VASP (PBE-TS) run on CFI-type SiO2 at 370 K and 4 bar, 10% SF6 in N2, emptied to 0.02 bar finished: fraction released = 20.7 %